Simulation summary

Formula	System	Functional	Remark	Result
amorphous In-Ga-O with In:Ga = 3:1	In atom (bonded to 6 O; 2.94 Å from the defect) at an O vacancy (charge +2; the missing O was bonded to 2 In and 1 Ga; nearest metals Ga at 2.3 Å, In at 2.5 Å, In at 2.5 Å, Ga at 2.6 Å and In at 2.9 Å)	LAK on r2SCAN geometries	such values missed their lab check, which had only other elements; a learned potential made the glass	¹¹⁵In nuclear quadrupole coupling constant (C_Q) 232 MHz
amorphous In-Ga-O with In:Ga = 1:2	In atom (bonded to 5 O; to 6 O without the defect; 2.28 Å from the defect) at an O vacancy (charge +2; the missing O was bonded to 3 In and 1 Ga; nearest metals In at 2.3 Å, In at 2.3 Å, Ga at 2.5 Å, In at 2.9 Å and Ga at 3.6 Å)	LAK on r2SCAN geometries	such values missed their lab check, which had only other elements; a learned potential made the glass; includes a lasting rearrangement of the glass	¹¹⁵In nuclear quadrupole coupling constant (C_Q) 177 MHz
amorphous In-Ga-Zn oxide (In:Ga:Zn = 10:1:1)	In atom (bonded to 5 O at 2.05 to 2.30 Å), defect-free, quenched sample 6	HSE06 on r2SCAN geometries	such values missed their lab check, which had only other elements; a learned potential made the glass	¹¹⁵In nuclear quadrupole coupling constant (C_Q) 354 MHz
amorphous In-Zn-O with In:Zn = 1:1	In atom (bonded to 5 O and 1 H; to 5 O without the defect; 2.21 Å from the defect) at an O vacancy holding one H (charge +1; as H on metal; the missing O was bonded to 1 In and 2 Zn; nearest metals Zn at 1.7 Å, Zn at 1.9 Å, In at 2.2 Å, Zn at 3.3 Å and Zn at 3.5 Å)	HSE06 on r2SCAN geometries	such values missed their lab check, which had only other elements; a learned potential made the glass	¹¹⁵In nuclear quadrupole coupling constant (C_Q) 336 MHz
amorphous indium gallium zinc oxide with an atomic ratio of In:Ga:Zn = 2:3:1	In atom (bonded to 5 O; 3.50 Å from the defect) at interstitial H (charge -1; as H on metal; nearest metals In at 2.0 Å, In at 2.0 Å, Ga at 2.6 Å, Zn at 3.2 Å and In at 3.3 Å)	HSE06 on r2SCAN geometries	such values missed their lab check, which had only other elements; a learned potential made the glass; usually not the lowest form at this charge	¹¹⁵In nuclear quadrupole coupling constant (C_Q) -307 MHz
amorphous indium gallium zinc oxide with an atomic ratio of In:Ga:Zn = 2:1:3	In atom (bonded to 4 O; to 5 O without the defect; 2.39 Å from the defect) at an O vacancy (charge +2; the missing O was bonded to 3 In and 1 Zn; nearest metals Zn at 2.1 Å, In at 2.2 Å, In at 2.4 Å, In at 2.6 Å and In at 3.5 Å)	DFT (r2SCAN)	such values missed their lab check, which had only other elements; a learned potential made the glass; includes a lasting rearrangement of the glass	¹¹⁵In nuclear quadrupole coupling constant (C_Q) 214 MHz; quadrupolar asymmetry 0.45
amorphous indium gallium zinc oxide with an atomic ratio of In:Ga:Zn = 3:2:1	In atom (bonded to 6 O at 2.08 to 2.35 Å), defect-free, quenched sample 3	DFT (r2SCAN)	such values missed their lab check, which had only other elements; a learned potential made the glass	¹¹⁵In nuclear quadrupole coupling constant (C_Q) -238 MHz; quadrupolar asymmetry 0.42
amorphous In-Ga oxide (In:Ga = 2:1)	In atom (bonded to 6 O at 2.10 to 2.43 Å), defect-free, quenched sample 5	DFT (r2SCAN)	such values missed their lab check, which had only other elements; a learned potential made the glass	¹¹⁵In nuclear quadrupole coupling constant (C_Q) 240 MHz; quadrupolar asymmetry 0.45
non-crystalline In2O3	In atom (bonded to 6 O at 2.13 to 2.25 Å), defect-free, quenched sample 6	DFT (r2SCAN)	such values missed their lab check, which had only other elements; a learned potential made the glass	¹¹⁵In nuclear quadrupole coupling constant (C_Q) -156 MHz; quadrupolar asymmetry 0.33
InGaZnO4 (amorphous, quench rate = 270 K/ps)	In atom (bonded to 5 O; to 6 O without the defect; 2.54 Å from the defect) at an O vacancy with one H 4.0 Å away (charge -1; as H on metal; the missing O was bonded to 2 In and 1 Ga; the metals nearest to the vacant site are Zn at 1.7 Å, In at 2.0 Å, In at 2.5 Å, Zn at 3.0 Å and Ga at 3.5 Å)	DFT (r2SCAN)	such values missed their lab check, which had only other elements; a learned potential made the glass; it may ionize in a larger cell; metals trap two of the electrons, and in HSE06 such forms are almost never as stable as charge +1	¹¹⁵In nuclear quadrupole coupling constant (C_Q) 208 MHz; quadrupolar asymmetry 0.02
amorphous In-Zn-O with In:Zn = 2:1	In atom (bonded to 6 O; 2.81 Å from the defect) at an O vacancy holding two H (charge 0; as two H on metals; the missing O was bonded to 4 In; nearest metals In at 1.9 Å, In at 2.1 Å, In at 2.4 Å, In at 2.6 Å and In at 3.4 Å)	DFT (r2SCAN)	such values missed their lab check, which had only other elements; a learned potential made the glass	¹¹⁵In nuclear quadrupole coupling constant (C_Q) 135 MHz; quadrupolar asymmetry 0.86
amorphous In-Zn-O with In:Zn = 5:1	In atom (bonded to 5 O at 2.07 to 2.37 Å), defect-free, quenched sample 4	DFT (r2SCAN)	such values missed their lab check, which had only other elements; a learned potential made the glass	¹¹⁵In nuclear quadrupole coupling constant (C_Q) -191 MHz; quadrupolar asymmetry 0.77
amorphous In-Ga-O with In:Ga = 1:1	In atom (bonded to 7 O; 2.66 Å from the defect) at interstitial H (charge +1; as a hydroxyl; nearest metals Ga at 2.4 Å, Ga at 2.5 Å, In at 2.6 Å, In at 2.6 Å and In at 2.7 Å)	DFT (r2SCAN)	such values missed their lab check, which had only other elements; a learned potential made the glass; the sign means little, as η is near 1	¹¹⁵In nuclear quadrupole coupling constant (C_Q) -96 MHz; quadrupolar asymmetry 0.95
amorphous indium gallium zinc oxide with an atomic ratio of In:Ga:Zn = 4:1:1	In atom (bonded to 5 O and 1 H; to 6 O without the defect; 1.80 Å from the defect) at interstitial H (charge -1; as H on metal; nearest metals Zn at 1.7 Å, In at 1.8 Å, Ga at 2.8 Å, In at 3.3 Å and In at 3.4 Å)	DFT (r2SCAN)	such values missed their lab check, which had only other elements; a learned potential made the glass; usually not the lowest form at this charge	¹¹⁵In nuclear quadrupole coupling constant (C_Q) -296 MHz; quadrupolar asymmetry 0.69
amorphous indium gallium zinc oxide with an atomic ratio of In:Ga:Zn = 2:1:2	In atom (bonded to 5 O; to 6 O without the defect; 2.28 Å from the defect) at an O vacancy (charge +2; the missing O was bonded to 2 In and 1 Zn; nearest metals In at 2.3 Å, Zn at 2.6 Å, Zn at 2.8 Å, In at 2.9 Å and Zn at 3.2 Å)	DFT (r2SCAN)	such values missed their lab check, which had only other elements; a learned potential made the glass	¹¹⁵In nuclear quadrupole coupling constant (C_Q) 246 MHz; quadrupolar asymmetry 0.54
amorphous indium gallium zinc oxide with an atomic ratio of In:Ga:Zn = 5:1:6	In atom (neighbours O at 2.08, 2.11, 2.24, 2.26, 2.27 and 2.29 Å; nearest metal In at 3.07 Å; 2.6 Å from the defect) at interstitial H (charge +1; as a hydroxyl; nearest metals In at 2.4 Å, Zn at 2.5 Å, In at 2.6 Å, In at 2.7 Å and In at 3.0 Å)	DFT (r2SCAN)	such values missed their lab check, which had only other elements; a learned potential made the glass	¹¹⁵In nuclear quadrupole coupling constant (C_Q) -241 MHz; quadrupolar asymmetry 0.26
amorphous In-Ga oxide (In:Ga = 1:5)	In atom (bonded to 5 O; to 6 O without the defect; 3.22 Å from the defect) at interstitial H (charge +1; as a hydroxyl; nearest metals Ga at 2.4 Å, Ga at 2.5 Å, Ga at 2.9 Å, In at 3.0 Å and Ga at 3.1 Å)	DFT (r2SCAN)	such values missed their lab check, which had only other elements; a learned potential made the glass; includes a lasting rearrangement of the glass	¹¹⁵In nuclear quadrupole coupling constant (C_Q) 317 MHz; quadrupolar asymmetry 0.25
amorphous indium gallium zinc oxide with an atomic ratio of In:Ga:Zn = 3:1:1	In atom (bonded to 5 O; 2.91 Å from the defect) at interstitial H (charge +1; as a hydroxyl; nearest metals In at 2.6 Å, Ga at 2.7 Å, In at 2.7 Å, In at 2.9 Å and In at 3.0 Å)	DFT (r2SCAN)	such values missed their lab check, which had only other elements; a learned potential made the glass	¹¹⁵In nuclear quadrupole coupling constant (C_Q) -189 MHz; quadrupolar asymmetry 0.70
amorphous indium gallium zinc oxide with an atomic ratio of In:Ga:Zn = 2:1:1	In atom (bonded to 5 O; 2.69 Å from the defect) at interstitial H (charge -1; as H on metal; nearest metals In at 1.8 Å, In at 2.7 Å, Zn at 2.8 Å, Zn at 2.9 Å and Zn at 3.5 Å)	DFT (r2SCAN)	such values missed their lab check, which had only other elements; a learned potential made the glass; usually not the lowest form at this charge	¹¹⁵In nuclear quadrupole coupling constant (C_Q) -316 MHz; quadrupolar asymmetry 0.29